When Co$_4$RhTi (F$\bar{4}$3m, no. 216) is calculated with PBEsol, the lowest optical phonon at the zone centre (negative if imaginary) is 112.0 cm⁻¹.
When Cr$_3$VB$_2$ (Fmm2, no. 42) is calculated with PBEsol, the lowest optical phonon at the zone centre (negative if imaginary) is -138.6 cm⁻¹.